Calculated properties

compound; system; method; remark; calculated change in E_g with doping (host-like valence edge to host-like conduction edge) [eV]
InAs (F-43m) with Te replacing 3.7% of the As atoms (6.6×10²⁰ cm⁻³); neutral dopants in a periodic supercell, lattice constants fixed at the undoped r2SCAN+rVV10 values, without SOC; LAK on r²SCAN geometries; the same calculation in HSE06 missed its lab check; 0.032
heavily arsenic-doped 4H-SiC (P6_3mc) with 1.56% carbon-site substitution (7.6×10²⁰ cm⁻³); uncharged dopants in a regular array, each on a hexagonal site next to 4 silicon atoms, r2SCAN lattice as before doping, 3m symmetry at the dopant, SOC ignored; LAK on r²SCAN geometries; "the same calculation in HSE06 missed its lab check; another form is close in energy, and other methods may prefer it"; -0.136
2H-MoS2 (P63/mmc) with 12.5% of the Mo atoms replaced by V (2.3×10²¹ cm⁻³); neutral dopants periodically arranged in the layered bulk, cell fixed to the undoped r2SCAN+rVV10 one, spin-orbit interaction omitted; HSE06 on r²SCAN+rVV10 geometries; this method missed its lab check; -0.243
P63mc phase of GaN incorporating 2.7×10²¹ Be atoms per cm³ in place of 6.25% of its Ga atoms; neutral dopants in a periodic supercell, undoped r2SCAN lattice parameters, without SOC; HSE06 on r²SCAN geometries; this method missed its lab check; -0.104